DFT results

crystal  system  method  remark  ⁹¹Zr isotropic hyperfine coupling constant [MHz]
baddeleyite (zirconia)  vacancy–C complex (V_O–C_O), charge -1, spin 1/2, on the O site with 4 Zr at a mean 2.21 Å and the O site with 3 Zr at a mean 2.09 Å, about C1 symmetry, nucleus: Zr with 7 O at 2.06 to 2.28 Å, 3.39 Å from the atom with the most spin  PBEsol on HSE06 geometries  hardly checked against measurements for such a metal; much of the isotropic part may be the PAW potential's error; the isotropic part is numerically unsure by about 3 MHz; the orbital term is left out, and may be large; the isotropic part lacks core polarization  -10.3